First-principles data

At the PET-OMAD-S (machine-learned potential) level, ZnGa2SiAs4 (I-42m) (+1% biaxial strain in the (100) plane) shows a strain energy per atom of 1.454 meV/atom and a mean in-plane stress σ_∥ (positive = tensile) of 1.040 GPa.
According to DFT (LDA), Ga7PSb6 (I-4m2, tetragonal) has a volume of 26.5 Å3/atom.
According to DFT-r2SCAN, K2HgTe (Fm-3m) has a CBM effective mass of 0.36 m_e.
At the DFT-PBEsol level, Ruddlesden–Popper Cs2PbCl2I2 (remark: doubtful: two programs disagree under PBEsol) shows an average high-frequency dielectric constant of 3.863 and a zero-frequency electronic refractive index (directional average) of 1.966.